Calculated properties

Task: estimate the DFT (r2SCAN) result for hexagonal yttrium indium oxide (P6_3cm) (partner: Cu(111)).
Answer: r2SCAN work of adhesion to Cu(111) 0.88 J m-2, r2SCAN wetting ratio with Cu(111) 0.28 and specific interfacial energy in contact with copper (111) using the r2SCAN functional 1.92 J m-2